Task: estimate the r2SCAN result for a neutral B-on-As antisite defect (site 3 of 4) in GaB$_5$As$_6$ (Pmm2) (24-atom cell).
Answer: average outward displacement of the defect's nearest neighbors -0.232 Å and maximum host-atom displacement 0.256 Å

Task: estimate the r2SCAN result for a neutral Zr-on-Hf antisite defect in ordered Hf$_{0.5}$Zr$_{0.5}$C (R-3m) (28-atom cell).
Answer: average outward displacement of the defect's nearest neighbors 0.014 Å and maximum host-atom displacement 0.014 Å